With transition-state theory on r2SCAN+rVV10 with PBEsol's prefactor, we obtain for a single Ru adatom at a B step (with a triangular microfacet), with Ni in every third site of its edge, of Ru(0001) (remark: this method missed its lab check on barriers; the program warned about an electronic state; functionals disagree on its spin; the slab's magnetism may be an artefact; the added element's arrangement is assumed) a rate constant k(25 °C) per path for descent of the step by hopping of 20 s⁻¹, a rate constant k(100 °C) per path for descent of the step by hopping of 3400 s⁻¹, a rate constant k(250 °C) per path for descent of the step by hopping of 1.2e+06 s⁻¹ and a rate constant k(400 °C) per path for descent of the step by hopping of 3.2e+07 s⁻¹.

With optB88-vdW on rev-vdW-DF2 geometries, we obtain for an ordered monolayer of the thiol C6H6S (R-SH → RS* + ½ H2, R = phenyl) on bare Ir(111) (4.49 molecules per nm², 2 per cell) (remark: not checked against measurements; a thicker slab probably binds a little more strongly) an energy of reaction per attached molecule starting from the unfunctionalised substrate and the gas (negative if downhill) of -1.77 eV.